Calculated properties

Crystal; Space group; System; Functional; Result
YAg16In7B8S32; I-4, #82; -; HSE; total magnetic moment per atom 0.00 Bohr magnetons per atom
HfCoGe; Pnma, #62; -; r²SCAN; "largest atom-resolved magnetic moment 1.01 μB; saturation magnetic polarisation Js 0.24 T; Fermi-level spin polarization magnitude 18 %; energetic preference for ferromagnetism over the lowest-lying alternative ordering 9 meV per magnetic atom"
Ag2InTe3; Cc; -; r2SCAN+rVV10; bulk modulus K 46 GPa
NiGa5; I4/mcm, #140; -; r²SCAN; calculated energy gap 0.00 eV
CoAl5; I4/mcm; (110) surface, no spin; GGA-PBEsol; E_surf 1.32 J m-2
WPd3; I4/mmm; (001) surface; r²SCAN; work function 4.13 eV
Ag2CdGeTe4; I-4; neutral Te vacancy, Te-rich; r2SCAN+rVV10; E_form 1.75 eV
Sr2LaPt; P4/nmm, #129; -; the RPA on formation and cohesion (on r2SCAN's orbitals); E_f (RPA) -0.53 eV atom⁻¹